DFT results

α-cristobalite SiO2(101) with 4.9 single silanols per nm², band of the symmetric N-C stretch of CH3 bonded to N (3 modes per cell) at the reacting site after the step Ge-O-H* + Hf(NMe2)4 → Ge-O-Hf(NMe2)3* + HNMe2 (earlier: GeCl4 binds at O-H and loses Cl as HCl, then H2O replaces the grafted group's Cl with OH, releasing HCl (three times)), 1.6 nm² cell
functional: r2SCAN+rVV10
remark: the product may have lower forms
average bond length for the stretching mode: 1.453 angstrom
Cartesian spring constant between the bonded atoms along the internuclear axis: 20.0 eV/Å²
fraction of the band's vibrational character from the assigned motion: 63 %

amorphous Al₂O₃ with 7.2 OH/nm², band of the O-H stretch of OH bonded to two Al (the lower in wavenumber of 2 such; one mode per cell), 1.1 nm² cell
functional: rev-vdW-DF2
remark: one small patch, and a learned potential made the glass
average bond length for the stretching mode: 0.978 angstrom

otherwise H-terminated Si(001)-2×1, band of the antisymmetric Si-H stretch of SiH3 bonded to Ge (2 modes per cell) at the reacting site after the step SiH3CH3(g) → SiH3* + CH3* (at the two atoms of one dimer (bare Si and bare Ge)), 2.4 nm² cell
functional: PBEsol
remark: the product may have lower forms
average bond length for the stretching mode: 1.499 angstrom

(1̄11) facet of monoclinic HfO₂ hydroxylated to 2.3 terminal and 2.3 bridging OH sites per nm², band of the antisymmetric Si-C stretch of CH3 bonded to Si (mixed with the rock of CH3 bonded to Si; 2 modes per cell) at the reacting site after the step O-H* + SiMe3(NMe2) → O-SiMe3* + HNMe2, 1.3 nm² cell
functional: rev-vdW-DF2
remark: the product may have lower forms
average bond length for the stretching mode: 1.875 angstrom